DFT results

tetragonal monostrontium ruthenate (I4/mcm) ((110) biaxial strain, ε = +0.5%) was studied in r²SCAN, where its lowest optical phonon frequency at Γ (imaginary shown as negative) equals -82.81 cm^-1.
Within PET-OMAD-S (machine-learned potential), TiIrRhPt (Pmmm) ([100] axis strained uniaxially by -1.5%) is found to have a lowest optical phonon frequency at Γ (imaginary shown as negative) of 124.6 cm^-1.
Within PBEsol, ZrTi2Ni3Si3 (P3m1) is found to have a lowest optical phonon frequency at Γ (imaginary shown as negative) of 121.1 cm^-1.
RuNO₂F₆ (Cmmm) (at 4.5 GPa) was studied in rVV10 (remark: doubtful: it relaxed to a cell whose proportions differ from the given one's by over 8%), where its lowest optical phonon frequency at Γ (imaginary shown as negative) equals -44.70 cm^-1.